According to r2SCAN meta-GGA, GaNbRu$_2$ [No. 139] has a net magnetization of 0.00 μ_B/atom. At the r²SCAN+rVV10 level, Mg$_2$SrP$_2$ [No. 164] shows a net magnetization of 0.00 μ_B/atom. At the r2SCAN meta-GGA level, LaNiH3 [Cmcm] shows a net magnetization of 0.17 μ_B/atom. At the r²SCAN+rVV10 level, Mg$_3$NaRbTe$_4$ [No. 3] shows a net magnetization of 0.00 μ_B/atom. According to r2SCAN meta-GGA, InCuPt$_2$ [No. 123] has a net magnetization of 0.00 μ_B/atom. According to HSE06+D3, Na$_9$H$_4$F$_5$ [No. 71] has a net magnetization of 0.00 μ_B/atom. According to r2SCAN meta-GGA, InBiTl$_2$S$_4$ [No. 166] has a net magnetization of 0.00 μ_B/atom. According to rev-vdW-DF2, TlIrCl6 [R-3m] has a net magnetization of 0.00 μ_B/atom. At the r²SCAN+D3 level, strontium disulfide [No. 140] shows a net magnetization of 0.00 μ_B/atom. According to r2SCAN meta-GGA, NaSbP$_2$S$_6$ [No. 4] has a net magnetization of 0.00 μ_B/atom. According to HSE06 hybrid DFT, AlInHgS$_4$ [No. 82] has a net magnetization of 0.00 μ_B/atom. At the r2SCAN meta-GGA level, RhMg$_2$H$_2$ [No. 139] shows a net magnetization of 0.00 μ_B/atom. At the r2SCAN meta-GGA level, Y$_2$ON [No. 141] shows a net magnetization of 0.00 μ_B/atom. According to r²SCAN+D4, Ga3(NH3)2Cl7 [P1] has a net magnetization of 0.00 μ_B/atom. According to optB86b-vdW, NbTaSe$_2$Cl$_2$ [No. 31] has a net magnetization of 0.00 μ_B/atom. At the r2SCAN meta-GGA level, VBiBa$_2$O$_6$ [No. 36] shows a net magnetization of 0.00 μ_B/atom.